beta-Si3N4, silicon-on-nitrogen antisite (Si_N), net charge +2, near-C3 geometry, strictly C1
functional: r2SCAN meta-GGA
length of the defect's Si-N bond: 1.891 Å
total spin magnetic moment: 1 μ_B